tetragonal CsAuBr3 perovskite by HSEsol -> computed bandgap energy 1.2 eV; vs measured: optical gap 1.6 eV (distorted perovskite, optical reflectivity)